Calculated properties

With transition-state theory on HSE06-D3(BJ)//r2SCAN+rVV10 with a CCSD(T) cluster correction, we obtain for the etch step (*O)SiF3 + HCl(g) + H2O(g) → *OH + H2O(g) + SiClF3(g) (HCl breaking the last Si-O back bond, with H2O as the proton's relay; once the site has reacted with 1 HF) on hydroxylated α-quartz SiO$_{2}$(0001) (9.7 geminal silanols/nm²) (1.44 nm² cell) (remark: r2SCAN+rVV10 missed its lab check on barriers; a proton is already shared or passed in the adsorbed state; the products lie above the transition state) a common logarithm of the rate coefficient in s⁻¹ for crossing the barrier from the adsorbed state at 25 °C of -13.2 and a common logarithm of the rate coefficient in s⁻¹ for crossing the barrier from the adsorbed state at 250 °C of -2.5.